{"compound": "MnMoV4", "space_group": "P4/mmm", "method": "r2SCAN+DMFT at 600 K with a fixed double counting", "remark": "with mostly assumed scattering", "electronic contribution to the thermal conductivity of the paramagnetic phase at 600 K (DMFT) [W/(m K)]": 72.6}
{"compound": "Co2Mg3Nd4", "space_group": "P2/m", "method": "r2SCAN+DMFT at 600 K with a fixed double counting", "remark": "with mostly assumed scattering", "electronic contribution to the thermal conductivity of the paramagnetic phase at 600 K (DMFT) [W/(m K)]": 16.5}
{"compound": "GaCo4Y4", "space_group": "C2/m", "method": "r2SCAN+DMFT at 600 K with a fixed double counting", "remark": "with mostly assumed scattering", "electronic contribution to the thermal conductivity of the paramagnetic phase at 600 K (DMFT) [W/(m K)]": 15.5}
{"compound": "Ga2Fe5Si", "space_group": "R-3m", "system": "j: 0.3, double counting: fixed, bands: r2scan, kelvin: 600", "method": "r2SCAN+DMFT at 600 K with J = 0.3 eV and a fixed double counting", "remark": "with mostly assumed scattering", "electronic contribution to the thermal conductivity of the paramagnetic phase at 600 K (DMFT) [W/(m K)]": 8.6}
{"compound": "Al5FeTc4", "space_group": "Pmmm", "method": "r2SCAN+DMFT at 600 K with a fixed double counting", "remark": "with mostly assumed scattering", "electronic contribution to the thermal conductivity of the paramagnetic phase at 600 K (DMFT) [W/(m K)]": 67.2}
{"compound": "CoTc3", "space_group": "P63/mmc", "method": "r2SCAN+DMFT at 600 K with a fixed double counting", "remark": "with mostly assumed scattering", "electronic contribution to the thermal conductivity of the paramagnetic phase at 600 K (DMFT) [W/(m K)]": 86.8}
{"compound": "ZrCo4Al", "space_group": "F-43m", "method": "r2SCAN+DMFT at 600 K with a fixed double counting", "remark": "with mostly assumed scattering", "electronic contribution to the thermal conductivity of the paramagnetic phase at 600 K (DMFT) [W/(m K)]": 20.1}
{"compound": "AlCo2Gd2", "space_group": "Immm", "method": "r2SCAN+DMFT at 600 K with a fixed double counting", "remark": "with mostly assumed scattering", "electronic contribution to the thermal conductivity of the paramagnetic phase at 600 K (DMFT) [W/(m K)]": 23.2}
{"compound": "Ga2FeZr6", "space_group": "P-62m", "method": "r2SCAN+DMFT at 600 K with a fixed double counting", "remark": "with mostly assumed scattering", "electronic contribution to the thermal conductivity of the paramagnetic phase at 600 K (DMFT) [W/(m K)]": 29.4}
{"compound": "Ni7Fe5", "space_group": "P4/mmm", "system": "j: 0.2, double counting: fixed, bands: r2scan, kelvin: 600", "method": "r2SCAN+DMFT at 600 K with J = 0.2 eV and a fixed double counting", "remark": "with mostly assumed scattering", "electronic contribution to the thermal conductivity of the paramagnetic phase at 600 K (DMFT) [W/(m K)]": 44.1}